Relaxed structures from a DFT study of N on Si's site at the Si core of the 30° Shockley partial in SiC (F-43m)

They can include metastable forms and reference structures, such as a clean host or a free molecule. Learned potentials proposed many of the starting structures, and made any amorphous part.

The defect in the dipole's cell (C288NSi287, charge +1), relaxed in r2SCAN:
576
Lattice="16.4965 -15.1155 0.7512 15.6266 15.1155 -0.6638 0 0 12.3218" pbc="T T T"
C 9.607 7.231 -0.273
Si 20.338 5.35 -0.172
C 20.324 7.223 -0.171
Si 22.097 7.84 -0.222
Si 11.403 7.855 -0.189
C 11.422 9.753 -0.168
Si 13.275 2.825 -0.09
Si 18.636 2.834 -0.073
C 13.224 4.711 -0.142
C 18.577 4.714 -0.122
Si 15.004 5.338 -0.121
C 14.987 7.225 -0.132
Si 16.766 7.851 -0.128
C 16.771 9.737 -0.104
Si 13.219 10.373 -0.108
Si 18.548 10.361 -0.123
C 18.569 12.245 -0.071
Si 11.669 0.299 0.042
Si 16.943 0.312 0.033
C 16.871 2.198 -0.047
C 13.265 12.266 -0.037
Si 15.066 12.899 -0.018
C 9.976 -0.366 0.116
Si 9.99 -2.255 0.23
Si 20.632 -2.19 0.177
C 22.519 -5.331 0.318
C 24.318 -2.756 0.332
Si 8.255 -4.822 0.367
Si 24.314 -4.682 0.387
C 8.275 -3.002 0.362
C 6.469 -5.41 0.46
Si 4.707 -2.239 0.549
Si 26.138 -2.163 0.651
C 4.734 -0.341 0.659
Si 3.047 0.317 0.744
C 31.678 -0.32 0.844
Si 29.927 0.32 0.895
C 3.234 2.209 0.913
C 26.281 -0.249 0.959
Si 5.057 2.819 0.974
C 5.097 4.713 1.058
Si 26.508 2.913 1.17
C 26.547 4.767 1.167
Si 6.904 5.318 1.189
Si 8.708 7.873 1.241
C 7.369 -0.507 1.26
C 8.786 2.143 1.317
C 10.525 4.702 1.328
Si 22.994 5.339 1.285
C 22.996 7.212 1.314
C 24.663 2.408 1.417
Si 10.566 2.809 1.385
Si 21.315 2.87 1.394
C 15.906 4.711 1.427
C 21.234 4.734 1.361
Si 12.313 5.335 1.381
Si 17.677 5.342 1.416
C 12.304 7.227 1.364
C 17.658 7.223 1.407
Si 14.092 7.853 1.405
Si 19.431 7.851 1.379
C 14.105 9.744 1.432
C 19.431 9.728 1.399
Si 15.891 10.37 1.447
C 23.09 -0.31 1.487
C 14.187 2.195 1.474
C 19.562 2.21 1.486
Si 15.958 2.827 1.476
C 15.932 12.261 1.509
Si 17.72 12.894 1.497
C 12.528 -0.327 1.62
C 17.861 -0.311 1.586
Si 9.001 0.266 1.571
Si 14.283 0.31 1.584
Si 19.618 0.327 1.552
Si 24.704 0.547 1.609
C 14.398 -12.899 1.691
Si 16.185 -12.27 1.67
C 16.23 -10.38 1.73
Si 18.018 -9.754 1.742
Si 16.223 -4.716 1.738
C 16.179 -2.83 1.689
Si 12.611 -2.212 1.706
Si 17.949 -2.197 1.684
Si 12.697 -9.733 1.778
C 12.689 -7.858 1.796
C 18.032 -7.862 1.765
Si 14.467 -7.229 1.765
Si 19.82 -7.237 1.8
C 14.448 -5.346 1.753
C 19.812 -5.343 1.781
Si 10.888 -4.74 1.816
Si 21.598 -4.711 1.829
C 10.856 -2.858 1.781
C 21.56 -2.817 1.763
Si 7.36 -2.308 1.841
Si 23.335 -2.163 1.785
C 23.415 -7.884 1.919
Si 9.136 -7.261 1.896
C 9.125 -5.394 1.91
C 25.219 -5.326 1.964
Si 5.578 -4.771 2.01
C 5.591 -2.9 2.038
Si 27.023 -4.72 2.11
Si 5.797 0.271 2.115
C 27.059 -2.817 2.184
Si 28.881 -2.212 2.261
C 2.186 -0.326 2.277
Si 0.44 0.316 2.327
C 29.023 -0.316 2.414
Si 27.298 0.337 2.5
C 5.987 2.151 2.505
C 27.384 2.236 2.643
Si 25.665 5.339 2.73
Si 7.816 2.743 2.78
N 23.881 2.981 2.839
C 23.876 4.586 2.817
C 7.813 4.663 2.766
Si 9.606 5.32 2.841
C 9.607 7.23 2.807
C 22.355 2.323 2.926
C 13.22 4.708 2.939
Si 20.338 5.354 2.912
C 14.987 7.225 2.948
C 20.324 7.228 2.908
Si 11.402 7.857 2.89
Si 22.096 7.854 2.851
C 11.418 9.758 2.911
Si 22.287 0.354 3.043
C 11.485 2.183 2.967
C 16.87 2.2 3.025
Si 13.268 2.819 2.991
Si 18.631 2.837 3.001
C 18.577 4.717 2.956
Si 15.002 5.337 2.959
Si 16.768 7.853 2.952
C 16.777 9.741 2.976
Si 13.215 10.374 2.974
Si 18.558 10.367 2.957
C 13.256 12.268 3.045
C 18.6 12.257 3.008
C 15.199 -0.319 3.128
C 20.528 -0.263 3.119
Si 11.586 0.301 3.134
Si 16.953 0.315 3.11
Si 15.056 12.899 3.064
C 17.055 -12.903 3.201
Si 13.537 -12.258 3.25
Si 18.854 -12.275 3.212
C 13.512 -2.844 3.245
C 18.87 -2.813 3.249
Si 15.275 -2.205 3.216
C 9.792 -0.347 3.216
C 13.568 -10.371 3.302
C 18.904 -10.383 3.283
Si 20.701 -9.763 3.338
Si 15.351 -9.744 3.28
C 15.356 -7.857 3.301
Si 11.797 -7.251 3.349
Si 17.139 -7.229 3.301
C 11.78 -5.371 3.341
C 17.126 -5.339 3.288
Si 13.551 -4.727 3.294
Si 18.909 -4.71 3.304
Si 9.945 -2.223 3.314
Si 20.649 -2.176 3.266
C 10.01 -7.906 3.41
C 20.721 -7.864 3.355
Si 22.516 -7.239 3.431
C 22.522 -5.327 3.398
C 24.329 -2.744 3.41
C 6.459 -5.388 3.534
Si 8.219 -4.743 3.453
Si 24.317 -4.678 3.467
C 8.181 -2.826 3.452
Si 4.768 -2.247 3.624
Si 26.169 -2.175 3.727
C 4.946 -0.353 3.715
Si 3.145 0.302 3.807
C 31.649 -0.32 3.93
Si 24.754 0.553 3.949
C 26.4 -0.286 4.039
Si 29.903 0.321 3.987
C 3.257 2.197 3.987
Si 5.072 2.808 4.048
C 24.676 2.429 4.146
C 5.103 4.708 4.131
Si 26.513 2.923 4.175
C 26.554 4.775 4.251
Si 6.905 5.317 4.266
Si 8.707 7.873 4.32
C 8.751 2.125 4.417
C 10.518 4.692 4.411
C 21.23 4.735 4.449
Si 22.99 5.346 4.377
C 12.301 7.225 4.444
C 22.995 7.217 4.355
C 19.549 2.213 4.53
Si 10.553 2.795 4.472
Si 21.305 2.873 4.489
C 15.906 4.711 4.506
Si 12.31 5.33 4.462
Si 17.677 5.341 4.496
C 17.658 7.223 4.488
Si 19.43 7.849 4.46
Si 14.091 7.851 4.485
C 14.104 9.743 4.51
C 19.429 9.726 4.483
Si 15.892 10.37 4.526
C 23.211 -0.264 4.611
Si 14.287 0.309 4.644
Si 19.604 0.33 4.641
C 14.189 2.195 4.55
Si 15.958 2.827 4.551
C 15.933 12.26 4.583
Si 17.721 12.895 4.568
C 12.536 -0.329 4.667
C 17.852 -0.31 4.666
C 14.386 -12.899 4.773
Si 16.177 -12.269 4.753
C 16.226 -10.379 4.811
Si 18.016 -9.75 4.823
C 18.032 -7.859 4.845
Si 14.467 -7.227 4.847
C 14.448 -5.345 4.835
Si 16.223 -4.716 4.82
C 10.857 -2.863 4.835
C 16.178 -2.83 4.771
C 21.581 -2.8 4.845
Si 12.611 -2.214 4.773
Si 17.947 -2.197 4.767
Si 8.929 0.259 4.823
Si 12.7 -9.729 4.86
C 12.691 -7.854 4.88
Si 19.822 -7.233 4.881
C 19.818 -5.337 4.861
Si 10.889 -4.743 4.883
Si 21.606 -4.702 4.91
Si 23.37 -2.142 4.88
C 23.416 -7.886 4.997
Si 9.137 -7.262 4.957
C 9.127 -5.397 4.953
C 25.218 -5.328 5.044
Si 5.574 -4.776 5.099
C 5.578 -2.909 5.149
Si 7.337 -2.301 5.102
Si 27.022 -4.722 5.194
C 27.055 -2.822 5.276
Si 28.873 -2.206 5.349
C 2.198 -0.324 5.322
Si 0.446 0.315 5.383
Si 5.72 0.288 5.368
C 28.992 -0.308 5.516
Si 27.236 0.339 5.603
C 5.954 2.175 5.604
C 7.34 -0.494 5.681
C 27.318 2.234 5.704
C 7.807 4.671 5.848
Si 25.659 5.393 5.815
Si 7.797 2.757 5.871
Si 23.868 2.927 5.854
C 23.882 4.782 5.895
Si 9.604 5.321 5.922
C 9.607 7.23 5.888
Si 22.096 7.842 5.928
C 11.502 2.184 6.045
C 22.157 2.229 6.018
C 13.224 4.711 6.018
C 18.575 4.715 6.037
Si 15.003 5.338 6.039
Si 20.336 5.351 6
C 14.987 7.225 6.028
C 20.323 7.223 5.988
Si 11.403 7.855 5.971
Si 16.766 7.851 6.033
C 11.421 9.753 5.99
Si 18.548 10.361 6.038
Si 22.257 0.344 6.112
C 16.868 2.199 6.101
Si 13.275 2.825 6.069
Si 18.631 2.835 6.078
C 16.771 9.737 6.057
Si 13.218 10.373 6.053
C 18.568 12.245 6.09
C 13.264 12.265 6.122
Si 15.064 12.899 6.142
C 15.181 -0.318 6.21
C 20.507 -0.3 6.184
Si 11.669 0.299 6.202
Si 16.942 0.313 6.191
C 17.056 -12.904 6.275
Si 13.503 -12.263 6.323
Si 18.857 -12.277 6.287
C 13.504 -2.835 6.326
C 18.861 -2.828 6.328
Si 15.269 -2.203 6.297
Si 20.634 -2.187 6.342
C 9.976 -0.366 6.276
C 13.56 -10.376 6.383
C 18.904 -10.385 6.358
Si 20.702 -9.768 6.415
Si 15.345 -9.749 6.361
C 15.353 -7.861 6.382
C 20.721 -7.869 6.434
Si 11.8 -7.229 6.431
Si 17.136 -7.234 6.382
C 11.778 -5.352 6.422
C 17.123 -5.345 6.368
Si 13.549 -4.719 6.375
Si 18.904 -4.717 6.384
Si 9.99 -2.255 6.389
C 10.024 -7.855 6.491
Si 22.515 -7.243 6.51
C 22.52 -5.332 6.479
Si 8.256 -4.822 6.525
Si 24.314 -4.684 6.549
C 8.275 -3.002 6.52
C 24.322 -2.76 6.496
C 6.469 -5.409 6.607
Si 4.707 -2.238 6.708
Si 26.148 -2.175 6.814
C 4.734 -0.341 6.819
Si 3.046 0.317 6.905
C 31.674 -0.319 7.004
C 26.297 -0.286 7.116
Si 29.919 0.318 7.056
C 3.232 2.208 7.075
Si 5.056 2.818 7.135
C 5.096 4.712 7.219
Si 26.511 2.898 7.29
C 26.542 4.766 7.329
C 7.37 -0.507 7.42
C 24.743 2.342 7.375
Si 6.903 5.317 7.35
Si 8.707 7.871 7.402
C 8.786 2.143 7.478
Si 10.567 2.809 7.545
C 10.525 4.701 7.489
C 21.237 4.728 7.527
Si 12.314 5.335 7.542
Si 22.994 5.387 7.455
C 12.303 7.228 7.525
C 22.987 7.25 7.456
Si 19.433 7.851 7.541
C 14.187 2.196 7.632
C 19.519 2.205 7.626
Si 15.957 2.826 7.633
Si 21.269 2.848 7.567
C 15.905 4.711 7.587
Si 17.677 5.34 7.578
C 17.659 7.223 7.568
Si 14.091 7.853 7.566
C 14.104 9.744 7.593
C 19.432 9.728 7.559
Si 15.891 10.37 7.608
C 17.848 -0.317 7.744
C 23.088 -0.31 7.654
Si 9.002 0.267 7.731
Si 14.283 0.31 7.743
Si 19.6 0.319 7.713
Si 24.725 0.529 7.749
C 15.931 12.261 7.67
Si 17.719 12.894 7.658
C 14.374 -12.901 7.844
Si 16.171 -12.272 7.828
C 16.175 -2.833 7.849
Si 17.943 -2.203 7.845
C 12.528 -0.325 7.78
C 16.225 -10.383 7.891
Si 18.015 -9.756 7.903
Si 12.689 -9.735 7.94
C 18.03 -7.865 7.925
Si 14.466 -7.23 7.926
C 14.447 -5.347 7.913
C 19.81 -5.347 7.942
Si 16.221 -4.719 7.899
C 10.857 -2.854 7.941
C 21.557 -2.823 7.925
Si 12.611 -2.209 7.867
Si 23.333 -2.163 7.948
C 12.69 -7.857 7.958
Si 19.818 -7.24 7.961
Si 10.89 -4.734 7.977
Si 21.597 -4.715 7.99
Si 7.361 -2.308 8.001
C 23.414 -7.886 8.08
Si 9.138 -7.247 8.058
C 9.127 -5.382 8.07
C 25.219 -5.331 8.125
Si 5.579 -4.772 8.167
C 5.592 -2.9 8.196
Si 27.024 -4.727 8.272
C 27.063 -2.832 8.349
Si 5.797 0.27 8.275
Si 28.881 -2.216 8.424
C 2.184 -0.326 8.438
Si 0.436 0.315 8.488
C 29.023 -0.32 8.577
Si 27.291 0.323 8.665
C 5.987 2.151 8.665
C 27.36 2.227 8.805
Si 7.816 2.742 8.941
C 7.812 4.663 8.927
Si 25.662 5.386 8.893
Si 23.886 2.938 8.988
C 23.88 4.79 8.977
Si 9.606 5.319 9.002
C 9.607 7.228 8.969
Si 22.095 7.866 9.013
C 11.487 2.183 9.129
C 22.164 2.221 9.101
C 13.221 4.708 9.1
C 18.576 4.715 9.117
Si 15.003 5.336 9.12
Si 20.341 5.351 9.074
C 14.988 7.224 9.109
C 20.326 7.229 9.069
Si 11.402 7.855 9.053
Si 16.769 7.852 9.113
C 16.778 9.74 9.137
C 11.418 9.754 9.075
Si 13.215 10.373 9.136
Si 18.559 10.366 9.118
Si 22.22 0.328 9.202
C 16.86 2.198 9.186
Si 13.271 2.82 9.153
Si 18.619 2.832 9.162
C 13.256 12.266 9.208
C 18.6 12.257 9.168
Si 15.055 12.898 9.226
C 15.194 -0.32 9.289
C 20.486 -0.311 9.28
Si 11.587 0.302 9.295
Si 16.946 0.311 9.271
C 17.045 -12.904 9.36
Si 13.516 -12.264 9.412
Si 18.849 -12.277 9.372
C 18.901 -10.385 9.444
Si 15.344 -9.749 9.441
C 17.12 -5.347 9.448
C 13.513 -2.84 9.406
C 18.854 -2.833 9.41
Si 15.273 -2.206 9.377
Si 20.627 -2.197 9.425
C 9.793 -0.345 9.377
C 13.562 -10.376 9.464
Si 20.7 -9.765 9.499
C 15.353 -7.861 9.462
C 20.719 -7.867 9.516
Si 11.804 -7.234 9.51
Si 17.135 -7.235 9.462
C 11.787 -5.358 9.502
Si 13.554 -4.722 9.454
Si 18.901 -4.721 9.465
Si 9.946 -2.22 9.475
C 10.033 -7.868 9.571
Si 22.515 -7.241 9.592
C 22.521 -5.33 9.559
Si 8.22 -4.737 9.614
Si 24.316 -4.68 9.627
C 8.182 -2.821 9.613
C 24.329 -2.75 9.571
C 6.459 -5.379 9.695
Si 4.769 -2.249 9.785
Si 26.176 -2.186 9.89
C 4.946 -0.355 9.876
Si 3.145 0.301 9.967
C 31.648 -0.321 10.092
Si 29.9 0.318 10.149
Si 24.769 0.529 10.122
C 3.256 2.196 10.147
C 26.412 -0.315 10.208
Si 5.071 2.807 10.208
C 5.102 4.707 10.291
Si 26.529 2.906 10.389
C 26.548 4.771 10.412
Si 6.905 5.316 10.427
C 24.775 2.338 10.543
Si 22.992 5.388 10.53
C 22.986 7.25 10.537
Si 8.707 7.872 10.481
C 8.752 2.125 10.578
Si 10.554 2.795 10.633
Si 21.266 2.847 10.64
C 10.518 4.692 10.572
C 21.236 4.728 10.605
Si 12.31 5.33 10.623
C 12.302 7.224 10.606
C 17.659 7.222 10.65
Si 19.432 7.849 10.621
Si 14.091 7.851 10.646
C 19.43 9.726 10.645
C 14.19 2.195 10.714
C 19.517 2.204 10.708
Si 15.961 2.826 10.717
C 15.907 4.71 10.669
Si 17.678 5.339 10.658
C 14.105 9.742 10.671
Si 15.892 10.369 10.687
C 15.934 12.26 10.744
Si 17.722 12.895 10.729
C 12.536 -0.328 10.829
C 17.84 -0.318 10.829
C 23.195 -0.274 10.756
Si 14.288 0.309 10.807
Si 19.589 0.318 10.801
C 14.376 -12.901 10.937
Si 16.17 -12.27 10.914
C 16.173 -2.834 10.932
Si 12.612 -2.212 10.934
Si 17.94 -2.204 10.927
C 16.224 -10.381 10.972
Si 18.014 -9.752 10.984
Si 12.694 -9.732 11.021
C 12.692 -7.854 11.041
C 18.03 -7.862 11.006
Si 14.467 -7.229 11.008
Si 19.82 -7.236 11.042
C 14.447 -5.347 10.996
C 19.814 -5.342 11.022
Si 10.891 -4.738 11.044
Si 16.22 -4.719 10.981
C 10.858 -2.859 10.997
C 21.573 -2.81 11.004
Si 23.36 -2.144 11.032
Si 8.93 0.259 10.984
Si 9.138 -7.25 11.118
C 9.128 -5.387 11.116
Si 21.603 -4.707 11.07
C 23.415 -7.886 11.158
C 25.217 -5.329 11.206
Si 5.576 -4.777 11.265
C 5.579 -2.91 11.313
Si 7.338 -2.301 11.264
Si 27.021 -4.724 11.359
C 27.055 -2.826 11.445
Si 28.873 -2.207 11.513
C 2.199 -0.325 11.483
Si 0.447 0.315 11.544
Si 5.72 0.287 11.529
C 28.995 -0.31 11.682
C 7.341 -0.494 11.844
Si 27.241 0.343 11.764
C 5.954 2.175 11.764
C 27.345 2.235 11.911
Si 7.797 2.758 12.032
C 7.807 4.672 12.009
Si 25.658 5.391 11.969
Si 23.87 2.924 12.097
C 23.881 4.778 12.05
Si 9.604 5.322 12.083
C 11.502 2.184 12.207
C 22.159 2.225 12.174
C 20.506 -0.304 12.342
Si 22.255 0.339 12.26
C 17.057 -12.904 12.434
Si 18.858 -12.277 12.447
C 15.182 -0.318 12.374
Si 13.516 -12.261 12.505
C 13.564 -10.375 12.546
C 18.905 -10.385 12.518
Si 15.347 -9.748 12.523
C 15.354 -7.861 12.544
Si 17.137 -7.234 12.543
C 17.123 -5.346 12.529
Si 13.549 -4.719 12.535
Si 18.904 -4.718 12.545
C 13.504 -2.836 12.488
C 18.859 -2.829 12.488
Si 15.269 -2.203 12.459
Si 20.703 -9.768 12.576
C 20.721 -7.868 12.595
Si 11.8 -7.23 12.59
C 11.778 -5.352 12.583
C 10.024 -7.857 12.651
Si 22.515 -7.242 12.672
